Calculated properties

crystal, symmetry, method, result
orthorhombic Tl5PS4Br2, #38, r2SCAN+rVV10, Tl 6s orbital occupancy per atom 1.9; occupied Tl 6s band center relative to the valence band maximum -4.27 eV; Tl 6p orbital occupancy per atom 0.9; P 3p orbital occupancy per atom 2.8; S 3p orbital occupancy per atom 4.5; occupied S 3p band center relative to the valence band maximum -2.47 eV
hexagonal SrAuBi, #194, r2SCAN+rVV10, Au 5d orbital occupancy per atom 9.8; barycentre of the filled part of the Au 5d band referenced to the Fermi energy -4.95 eV; Bi 6s orbital occupancy per atom 1.8; barycentre of the filled part of the Bi 6s band referenced to the Fermi energy -11.51 eV; Bi 6p orbital occupancy per atom 4.4; barycentre of the filled part of the Bi 6p band referenced to the Fermi energy -2.80 eV
tetragonal CsCaBr3 (cesium calcium bromide), #140, r2SCAN+rVV10, Cs 5p orbital occupancy per atom 6.0; occupied Cs 5p band center relative to the valence band maximum -6.41 eV; Br 4p orbital occupancy per atom 5.8; occupied Br 4p band center relative to the valence band maximum -1.00 eV
rhombohedral Mg3Rh4Bi, #166, DFT (r2SCAN), Rh 4d orbital occupancy per atom 8.7; barycentre of the filled part of the Rh 4d band referenced to the Fermi energy -2.25 eV; Bi 6s orbital occupancy per atom 1.6; barycentre of the filled part of the Bi 6s band referenced to the Fermi energy -12.30 eV; Bi 6p orbital occupancy per atom 3.3; barycentre of the filled part of the Bi 6p band referenced to the Fermi energy -4.73 eV
MnFe6Ge, P-6m2, DFT (r2SCAN), Ge 4p orbital occupancy per atom 3.4; barycentre of the filled part of the Ge 4p band referenced to the Fermi energy -4.46 eV
trigonal BaLaIn2Sn2, #164, DFT (r2SCAN), In 5s orbital occupancy per atom 1.3; barycentre of the filled part of the In 5s band referenced to the Fermi energy -5.26 eV; In 5p orbital occupancy per atom 2.3; barycentre of the filled part of the In 5p band referenced to the Fermi energy -2.30 eV; Sn 5s orbital occupancy per atom 1.3; barycentre of the filled part of the Sn 5s band referenced to the Fermi energy -7.46 eV
Fr2PuO2Br4, P21/c, r2SCAN+U, Br 4p orbital occupancy per atom 5.5; occupied Br 4p band center relative to the valence band maximum -0.78 eV
orthorhombic Ba3ZnSi3, #44, DFT (r2SCAN), Ba 5p orbital occupancy per atom 6.0; barycentre of the filled part of the Ba 5p band referenced to the Fermi energy -13.97 eV; Zn 3d orbital occupancy per atom 10; barycentre of the filled part of the Zn 3d band referenced to the Fermi energy -7.45 eV; Si 3p orbital occupancy per atom 3.8; barycentre of the filled part of the Si 3p band referenced to the Fermi energy -2.08 eV
orthorhombic Sr2Pd2Cu, #71, DFT (r2SCAN), Pd 4d orbital occupancy per atom 9.6; barycentre of the filled part of the Pd 4d band referenced to the Fermi energy -2.87 eV; Cu 3d orbital occupancy per atom 9.8; barycentre of the filled part of the Cu 3d band referenced to the Fermi energy -2.52 eV
trigonal SrAgGaF6, #163, DFT (r2SCAN), F 2p orbital occupancy per atom 5.7; occupied F 2p band center relative to the valence band maximum -3.65 eV
monoclinic C4H4ClNOS, #14, r2SCAN+rVV10, C 2p orbital occupancy per atom 2.6; occupied C 2p band center relative to the valence band maximum -5.41 eV; H 1s orbital occupancy per atom 0.6; occupied H 1s band center relative to the valence band maximum -5.58 eV; O 2p orbital occupancy per atom 4.7; occupied O 2p band center relative to the valence band maximum -3.12 eV
orthorhombic La2PtGa3, #69, DFT (r2SCAN), La 5d orbital occupancy per atom 2.0; barycentre of the filled part of the La 5d band referenced to the Fermi energy -2.23 eV; La 4f orbital occupancy per atom 0.2; barycentre of the filled part of the La 4f band referenced to the Fermi energy -1.54 eV; Pt 5d orbital occupancy per atom 8.9; barycentre of the filled part of the Pt 5d band referenced to the Fermi energy -3.26 eV
AgPdPtF6, P42nm, DFT (r2SCAN), F 2p orbital occupancy per atom 5.6; occupied F 2p band center relative to the valence band maximum -5.88 eV
V4SiSb2, I4/mcm, DFT (r2SCAN), V 3d orbital occupancy per atom 4.0; barycentre of the filled part of the V 3d band referenced to the Fermi energy -1.99 eV; Si 3p orbital occupancy per atom 3.1; barycentre of the filled part of the Si 3p band referenced to the Fermi energy -4.60 eV; Sb 5s orbital occupancy per atom 1.6; barycentre of the filled part of the Sb 5s band referenced to the Fermi energy -10.30 eV
orthorhombic Ba2Pd4Al3, #64, DFT (r2SCAN), Ba 5p orbital occupancy per atom 5.9; barycentre of the filled part of the Ba 5p band referenced to the Fermi energy -13.53 eV; Pd 4d orbital occupancy per atom 9.4; barycentre of the filled part of the Pd 4d band referenced to the Fermi energy -3.33 eV; Al 3p orbital occupancy per atom 2.3; barycentre of the filled part of the Al 3p band referenced to the Fermi energy -2.76 eV
tetragonal Mg5Ag4Ga, #123, DFT (r2SCAN), Ag 4d orbital occupancy per atom 9.9; barycentre of the filled part of the Ag 4d band referenced to the Fermi energy -5.39 eV; Ga 4s orbital occupancy per atom 1.6; barycentre of the filled part of the Ga 4s band referenced to the Fermi energy -6.15 eV; Ga 4p orbital occupancy per atom 3.1; barycentre of the filled part of the Ga 4p band referenced to the Fermi energy -2.98 eV
Sr3La2CoFe4O15, R-3m, r2SCAN+U, La 5d orbital occupancy per atom 1.1; barycentre of the filled part of the La 5d band referenced to the Fermi energy -3.45 eV; La 4f orbital occupancy per atom 0.2; barycentre of the filled part of the La 4f band referenced to the Fermi energy -2.51 eV; Co 3d orbital occupancy per atom 6.9; barycentre of the filled part of the Co 3d band referenced to the Fermi energy -4.01 eV
monoclinic KAgZnCl5, #15, r2SCAN+rVV10, Cl 3p orbital occupancy per atom 5.6; occupied Cl 3p band center relative to the valence band maximum -2.02 eV
K3Ca2BiO6, C2/m, DFT (r2SCAN), K 3p orbital occupancy per atom 6.0; occupied K 3p band center relative to the valence band maximum -12.03 eV; Bi 6s orbital occupancy per atom 1.0; occupied Bi 6s band center relative to the valence band maximum -7.85 eV; Bi 6p orbital occupancy per atom 1.2; occupied Bi 6p band center relative to the valence band maximum -2.94 eV
orthorhombic KRhF5, #74, DFT (r2SCAN), K 3p orbital occupancy per atom 6.0; occupied K 3p band center relative to the valence band maximum -10.75 eV; Rh 4d orbital occupancy per atom 6.6; occupied Rh 4d band center relative to the valence band maximum -3.19 eV; F 2p orbital occupancy per atom 5.5; occupied F 2p band center relative to the valence band maximum -3.53 eV
Ba4B8TeO19, Cc, DFT (r2SCAN), Ba 5p orbital occupancy per atom 5.9; occupied Ba 5p band center relative to the valence band maximum -10.30 eV; B 2p orbital occupancy per atom 1.1; occupied B 2p band center relative to the valence band maximum -5.27 eV; Te 5s orbital occupancy per atom 0.7; occupied Te 5s band center relative to the valence band maximum -9.55 eV
orthorhombic Cs2BiSb2, #69, r2SCAN+rVV10, Sb 5s orbital occupancy per atom 1.7; occupied Sb 5s band center relative to the valence band maximum -8.99 eV; Sb 5p orbital occupancy per atom 3.7; occupied Sb 5p band center relative to the valence band maximum -2.22 eV
hexagonal Zr5NiAs3, #193, DFT (r2SCAN), As 4p orbital occupancy per atom 3.7; barycentre of the filled part of the As 4p band referenced to the Fermi energy -3.99 eV
monoclinic Pd8As2Se, #12, DFT (r2SCAN), Se 4p orbital occupancy per atom 4.3; barycentre of the filled part of the Se 4p band referenced to the Fermi energy -5.08 eV
tetragonal ZnIrTaO6, #102, DFT (r2SCAN), Zn 3d orbital occupancy per atom 9.9; occupied Zn 3d band center relative to the valence band maximum -5.06 eV; Ir 5d orbital occupancy per atom 6.3; occupied Ir 5d band center relative to the valence band maximum -4.25 eV; Ta 5d orbital occupancy per atom 2.3; occupied Ta 5d band center relative to the valence band maximum -4.96 eV
triclinic PuBr3F, #1, r2SCAN+rVV10, Pu 6d orbital occupancy per atom 1.5; occupied Pu 6d band center relative to the valence band maximum -2.77 eV; Pu 5f orbital occupancy per atom 4.9; occupied Pu 5f band center relative to the valence band maximum -1.38 eV; Br 4p orbital occupancy per atom 5.2; occupied Br 4p band center relative to the valence band maximum -1.65 eV
orthorhombic LaY2Mg3Rh2Pt, #38, DFT (r2SCAN), Rh 4d orbital occupancy per atom 8.6; barycentre of the filled part of the Rh 4d band referenced to the Fermi energy -2.30 eV; Pt 5d orbital occupancy per atom 9.3; barycentre of the filled part of the Pt 5d band referenced to the Fermi energy -3.57 eV
NiCo2MnTe6, R3, DFT (r2SCAN), Te 5s orbital occupancy per atom 1.9; barycentre of the filled part of the Te 5s band referenced to the Fermi energy -11.77 eV; Te 5p orbital occupancy per atom 4.3; barycentre of the filled part of the Te 5p band referenced to the Fermi energy -3.52 eV
rhombohedral K2HgZrI6, #146, r2SCAN+rVV10, K 3p orbital occupancy per atom 6.0; occupied K 3p band center relative to the valence band maximum -13.95 eV; Hg 5d orbital occupancy per atom 10; occupied Hg 5d band center relative to the valence band maximum -4.95 eV; Zr 4d orbital occupancy per atom 2.6; I 5p orbital occupancy per atom 5.4
monoclinic La2(C4O4)(SO4)2·4H2O, #14, r2SCAN+rVV10, C 2p orbital occupancy per atom 2.2; occupied C 2p band center relative to the valence band maximum -6.11 eV; S 3p orbital occupancy per atom 1.2; occupied S 3p band center relative to the valence band maximum -7.19 eV; O 2p orbital occupancy per atom 4.8; occupied O 2p band center relative to the valence band maximum -4.18 eV
orthorhombic Sc2Ir5Ge, #55, DFT (r2SCAN), Sc 3d orbital occupancy per atom 1.9; barycentre of the filled part of the Sc 3d band referenced to the Fermi energy -2.82 eV; Ir 5d orbital occupancy per atom 8.0; barycentre of the filled part of the Ir 5d band referenced to the Fermi energy -2.84 eV; Ge 4s orbital occupancy per atom 1.4; barycentre of the filled part of the Ge 4s band referenced to the Fermi energy -9.69 eV
orthorhombic CoPt6Zn5, #71, DFT (r2SCAN), Co 3d orbital occupancy per atom 7.6; barycentre of the filled part of the Co 3d band referenced to the Fermi energy -2.62 eV; Pt 5d orbital occupancy per atom 9.3; barycentre of the filled part of the Pt 5d band referenced to the Fermi energy -3.39 eV; Zn 3d orbital occupancy per atom 10; barycentre of the filled part of the Zn 3d band referenced to the Fermi energy -7.36 eV